Simulation summary

DFT (r2SCAN) run on glassy InGaZnO4, Ga atom (neighbours O at 1.85, 1.85 and 1.90 Å; H at 1.60 Å; nearest metal Zn at 3.05 Å; 1.6 Å from the defect) at an O vacancy holding one H (charge +1; as H on metal; the missing O was bonded to 1 Ga and 2 Zn; nearest metals Ga at 1.7 Å, Zn at 2.2 Å, Zn at 2.3 Å, Ga at 3.2 Å and Ga at 3.4 Å) (remark: such values missed their lab check; a learned potential made the glass) finished: quadrupole interaction constant C_Q of the ⁷¹Ga nucleus = -12.7 MHz, electric field gradient asymmetry parameter = 0.58